According to HSE06+rVV10 on r2SCAN+rVV10 geometries, single Y atom on suspended graphene with a hexavacancy (one C6 ring missing) whose 6 rim atoms are each saturated with one F (remark: the same calculation in r2SCAN+rVV10 missed its lab check) has an E$_{TS}$ − E$_{free}$ atom for penetration through the sheet of -1.79 eV and an energy difference between the penetration transition state and an adatom on the pristine sheet, positive if the transition state is higher of -0.10 eV.
At the HSE06+rVV10 on r2SCAN+rVV10 geometries level, one Re atom on a substrate-free 1H-MoTe$_{2}$ single layer with an isolated Te vacancy in the upper atomic plane of Te (remark: the same calculation in r2SCAN+rVV10 missed its lab check; the top is a crossing of two electronic states) shows an E$_{TS}$ − E$_{free}$ atom for penetration through the sheet of -1.34 eV and an energy difference between the penetration transition state and an adatom on the pristine sheet, positive if the transition state is higher of -0.08 eV.
At the HSE06+rVV10 on r2SCAN+rVV10 geometries level, one Y atom on substrate-free monolayer 1H-MoTe$_{2}$ with an isolated O_Te point defect in the top Te sublayer (remark: the same calculation in r2SCAN+rVV10 missed its lab check) shows an E$_{TS}$ − E$_{free}$ atom for penetration through the sheet of -1.81 eV and an energy difference between the penetration transition state and an adatom on the pristine sheet, positive if the transition state is higher of 0.20 eV.
At the r2SCAN+rVV10 level, one Se atom on free-standing graphene with a four-atom hole (one C and its three neighbours) (remark: r2SCAN+rVV10 missed the one such barrier measured; bonds of the sheet break open) shows a TS energy for crossing the sheet (free-atom reference) of -3.34 eV.
According to rev-vdW-DF2 on r2SCAN+rVV10 geometries, one S atom on free-standing monolayer h-BN, single B vacancy with 3 rim atoms replaced by O (remark: r2SCAN+rVV10 missed the one such barrier measured; bonds of the sheet break open; partly strain, at r2SCAN+rVV10's lattice constant) has a TS energy for crossing the sheet (free-atom reference) of 1.34 eV and a transmission transition-state energy referenced to the adsorbed atom on the undefected layer of 2.31 eV.
According to r2SCAN+rVV10, one F atom on suspended 1H-MoS$_{2}$ monolayer with a closest-spaced top–bottom pair of S vacancies (remark: r2SCAN+rVV10 missed the one such barrier measured; bonds of the sheet break open) has a TS energy for crossing the sheet (free-atom reference) of -2.56 eV, an E$_{TS}$ for penetration relative to ½ F$_{2}$ of -1.72 eV and a transmission transition-state energy referenced to the adsorbed atom on the undefected layer of -1.18 eV.
At the RPBE-D3(0) on r2SCAN+rVV10 geometries level, a single O atom on free-standing graphene with a 5-7-7-5 (Stone-Wales) defect (remark: r2SCAN+rVV10 missed the one such barrier measured; bonds of the sheet break open; partly strain, at r2SCAN+rVV10's lattice constant) shows a TS energy for crossing the sheet (free-atom reference) of -0.89 eV, an E$_{TS}$ for penetration relative to ½ O$_{2}$ of 2.00 eV and a transmission transition-state energy referenced to the adsorbed atom on the undefected layer of 0.93 eV.
At the HSE06+rVV10 on r2SCAN+rVV10 geometries level, one Nb atom on a free-standing octahedral (1T) TiS$_{2}$ monolayer missing one S atom from its upper face (remark: the same calculation in r2SCAN+rVV10 missed its lab check) shows an E$_{TS}$ − E$_{free}$ atom for penetration through the sheet of -3.99 eV and an energy difference between the penetration transition state and an adatom on the pristine sheet, positive if the transition state is higher of 1.42 eV.
At the r2SCAN+rVV10 level, GaS monolayer, free-standing, with one top-side S point vacancy and one Re atom (remark: this method missed its lab check; the top is a crossing of two electronic states; the highest hop lies on one face, not in the crossing) shows an E$_{TS}$ − E$_{free}$ atom for penetration through the sheet of -0.46 eV, a transition-state energy of through-layer migration, bulk rhenium as reference of 7.50 eV and an energy difference between the penetration transition state and an adatom on the pristine sheet, positive if the transition state is higher of -0.08 eV.
At the r2SCAN+rVV10 level, one O atom on suspended 1H-WSe$_{2}$ monolayer with a closest-spaced top–bottom pair of Se vacancies (remark: r2SCAN+rVV10 missed the one such barrier measured; bonds of the sheet break open) shows a TS energy for crossing the sheet (free-atom reference) of -5.49 eV, an E$_{TS}$ for penetration relative to ½ O$_{2}$ of -2.69 eV and a transmission transition-state energy referenced to the adsorbed atom on the undefected layer of -3.11 eV.
At the RPBE on r2SCAN+rVV10 geometries level, one Sc atom on a free-standing octahedral (1T) TiS$_{2}$ monolayer missing one S atom from the upper face and a nearest S atom from the lower face (remark: the same calculation in r2SCAN+rVV10 missed its lab check; the empty opening is metastable) shows an E$_{TS}$ − E$_{free}$ atom for penetration through the sheet of -3.70 eV and an energy difference between the penetration transition state and an adatom on the pristine sheet, positive if the transition state is higher of 1.85 eV.
At the RPBE on r2SCAN+rVV10 geometries level, one Mn atom on free-standing monolayer 1T-SnS2 with one S vacancy in the upper face (remark: the same calculation in r2SCAN+rVV10 missed its lab check; may not be converged) shows an E$_{TS}$ − E$_{free}$ atom for penetration through the sheet of -2.28 eV and an energy difference between the penetration transition state and an adatom on the pristine sheet, positive if the transition state is higher of 0.55 eV.